Simulation summary

PBEsol on HSE06 geometries predicts that K on Ga's site in β-Ga2O3 (C2/m) (charge +1, spin 3/2, on the Ga site with 4 O at a mean 1.84 Å, about C1 symmetry, nucleus: Ga with 6 O at 1.88 to 2.11 Å, 5.07 Å from the atom with the most spin) (remark: a lower, rearranged state exists) has a ⁶⁹Ga quadrupolar coupling constant CQ of -24.1 MHz and a local spin population from Voronoi analysis of -0.007 electrons. a mean-field microkinetic model on rev-vdW-DF2 (worse than guessing on published processes) gives thermal ALD of TiSi2 on Si/Ti-terminated C54-TiSi2(131) (axes a < b < c) from Ti(CH3)Cl3, then Si2Cl6, then H2 (doses: 10 Pa for 2 s then 100 Pa for 10 s then 100 Pa for 10 s, with 5 s purges) (remark: this model missed its lab check; depends on steps whose barriers are unknown; growth from the precursor alone may be false; the model has no sink for the precursor's carbon, so any that stays limits growth; saturation is unsure, as dense layers rebuild the surface; no growth of TiSi2, with solid C favoured; that may be false, as this functional puts deposition too far uphill) a net areal density of Si atoms added per cycle at 100 °C of -0.0060 atoms/nm² and a net areal density of Ti atoms added per cycle at 100 °C of 0.00 atoms/nm².